Calculations on SrCd2Ge2 [I4/mmm, no. 139] with HSE06 yield a mean density of states in a window of roughly ±0.4 eV centred on EF of 0.300 states/eV per atom. Calculations on Ru2IrSi3 [P4/mmm] with LDA yield a mean density of states in a window of roughly ±0.4 eV centred on EF of 0.540 states/eV per atom. With HSE06, we obtain for Ti2WAl [P4/mmm, no. 123] a mean density of states in a window of roughly ±0.4 eV centred on EF of 0.433 states/eV per atom. Calculations on ZrCoSiGe [R3m, no. 160] with BEEF-vdW yield a mean density of states in a window of roughly ±0.4 eV centred on EF of 0.586 states/eV per atom.